DFT results

Within RPBE, Ru (hcp) sigma-7 (213̄0)[0001] symmetric tilt boundary containing Ni (1 solute atom per 0.61 nm²) (remark: the same calculation in r2SCAN missed its lab check) is found to have a minimum segregation energy over all sites, relative to a substitutional site in bulk Ru (negative if bound) of -0.49 eV.